- Ba4BiS2 in Cmcm, (023) face: r²SCAN+rVV10 surface energy per unit area 0.5 J/m²
- cadmium metagermanate ilmenite in R-3, (0001) face: r²SCAN+rVV10 surface energy per unit area 1.0 J/m²
- TiV2N3 in Immm: r2SCAN mean atomic volume 9 Å^3/atom
- Ba3BiN in P63/mmc: r²SCANh calculated min. direct gap 1.59 eV, calculated SOC-corrected band gap 1.21 eV, crystallographic density Dx 6.14 g/cm^3, energy above the convex hull of competing phases -134 meV/atom
- TiRe3 in P4/mmm: r2SCAN ΔHf -0.2 eV/atom
- Y2In in Pnma, (010) face: r2SCAN surface energy per unit area 1.0 J/m²
- Lu8PdGe3O20 in P1: r2SCAN calculated band-gap energy 1.0 eV
- Pb7Ga16CrTe16Se16 in C2: HSEsol ΔHf -0.5 eV/atom
- Ca5ZnO6 in P4/mmm: r2SCAN ΔHf -2.9 eV/atom
- LN-type zinc metastannate: HSE06 with spin-orbit coupling where it matters, averaged at 300 K, over all directions ⟨mh*⟩ (HSE06) 3.44 mₑ
- beta-Pd2As, (11-21) face: r2SCAN (remark: on the first side of (11−21), O next to As, H to Pd) activation barrier Ea for H2O(ads) dissociation calculated with the r2SCAN functional 1.44 eV, r2SCAN activation energy for H2O dissociation from the gas phase 1.13 eV, H2O dissociated-state energy with the fragments next to each other (r2SCAN meta-GGA) 0.10 eV, r2SCAN TS energy for H2O dissociation relative to the gas-phase molecule and clean surface 1.131 eV
- NaPrTe2 in R-3m: r²SCAN+rVV10 (remark: 4f levels left out) calculated band-gap energy 1.4 eV
- FePdSb6 in C2/m: r²SCAN+rVV10 ΔHf -0.1 eV/atom
- Bi7CoSb24Se48 in P1: r²SCAN+rVV10 (remark: the magnetic order is undecided) magnetic moment per atom 0.0 μ_B/atom
- pyrochlore lutetium pyrogermanate in Fd-3m: HSE06 wavenumber of the most intense infrared band (HSE06) 405 cm^-1, IR intensity of the strongest mode (HSE06) 5604 km/mol per formula unit, total IR intensity per unit volume (HSE06) 74.44 km/mol per Å³, HSE06-calculated ratio of the strongest infrared line's strength to the summed strength of all lines 64 %, ω_max(Γ) in HSE06 without LO-TO splitting 790 cm^-1
- Mg8V5O16 in P1: r2SCAN ΔHf -2.8 eV/atom
- Ca7Ce8Re8TlH48 in F-43m: r²SCAN+U mean atomic volume 11 Å^3/atom
- ScIr3B in Pm-3m, (210) surface: r²SCAN+rVV10 workfunction 4.5 eV
- NiIr3Si2 in P-4m2, helium interstitial defect: r2SCAN difference in total cell magnetic moment (with minus without one interstitial He atom) 0.00 μ_B
- ordered In0.125Ga0.875N in Cm: r²SCAN+rVV10 crystallographic density Dx 6.30 g/cm^3, energy above the convex hull of competing phases 29 meV/atom, atomization energy per atom 4.50 eV/atom
- TcPdAl2 in P4/mmm, (221) face: r2SCAN workfunction 4.3 eV
- B2 YMg in Pm-3m: r2SCAN bulk modulus K 44 GPa; vs measured: bulk modulus 42 GPa (Voigt average from measured stiffnesses)
- ordered Sn0.9375Ge0.0625O2 in Fmmm: r²SCANh magnetic moment per atom 0.0 μ_B/atom
- α-molybdenum disilicide, (103) face: r²SCAN+rVV10 surface energy per unit area 2.7 J/m²
- ErPd3S4 in Pm-3n: r2SCAN bulk modulus K 118 GPa
- CdZn3S4 in P-43m, interstitial Ni: r²SCAN, against HSE06's band edges donor level below the CBM 1.20 eV, depth of the deepest CTL from the closest band edge 1.20 eV
- La2AlTe in Cmcm: r²SCAN+rVV10 calculated band-gap energy 0.0 eV
- Yb5Si3 in P63/mcm: r2SCAN (remark: the magnetic order is undecided) magnetic moment per atom 0.2 μ_B/atom
- Ba3Ta2O7 in I4/mmm: r2SCAN crystallographic density Dx 8.15 g/cm^3, atomization energy per atom 6.58 eV/atom, DOS at EF 0.23 per eV per atom
- BaAg2O4 in I41/a: r²SCAN+U G-modulus 31 GPa, Young's modulus (Y) 83 GPa
- Ti3NiAl2N in Fd-3m: r2SCAN crystallographic density Dx 4.95 g/cm^3, energy above the convex hull of competing phases -54 meV/atom, atomization energy per atom 5.42 eV/atom, DOS at EF 0.30 per eV per atom
- NaGaO2 in R-3m: r²SCAN+rVV10 crystallographic density Dx 5.12 g/cm^3, energy above the convex hull of competing phases -115 meV/atom, atomization energy per atom 4.57 eV/atom; vs measured: NaGaO2 (β-NaFeO2 type, Pna21): density 3.91 g/cm³